Simulation summary

Calculations on stoiberite (Cu5O10V2) with r2SCAN+U with the gap of HSE06, with independent particles yield an Im(ñ) of the film at 193 nm of 1.04 and a film refractive index at 193 nm of 2.34. Calculations on Mn3Ni34O40 (I4/mmm, tetragonal) with r2SCAN+U yield a density of 6.40 g/cm³ and a decomposition energy ΔEd (compound minus competing phases) of 7 meV/atom. With r2SCAN+rVV10, we obtain for Bi2MgSn2 (Cmc2_1, orthorhombic) a formation energy per atom of 0.03 eV per atom. Calculations on the (110) surface plane of BeCuGaSe3 (I-42d, tetragonal) with r2SCAN yield a surface energy σ of 0.43 J m-2. With r2SCAN, we obtain for Ho5NiPb3 (P6_3/mcm, hexagonal) a hyperbolic bandwidth of 0.00 eV, a chroma of 6, a CIELAB L* of 74, a colour coordinate a* of 4, a CIELAB yellow-blue coordinate b* of -5 and a minimum plasma energy over polarizations of 1.77 eV. With HSE06, we obtain for Rb2Te3 (Pnma, orthorhombic) (temperature: 300) a lattice part of the thermal conductivity parallel to c at 300 K (Boltzmann transport theory, HSE06 hybrid DFT) of 0.24 W/(m K). With r2SCAN, we obtain for PtSc2Sn (Fm-3m, cubic) a shear modulus μ of 21 GPa and a Young's modulus (Y) of 60 GPa. With r2SCAN, we obtain for CoGeSi (F-43m) a density of 6.56 g/cm³, a decomposition energy ΔEd (compound minus competing phases) of 163 meV/atom, a cohesion energy of 4.58 eV per atom and a N(EF) of 0.37 per eV per atom.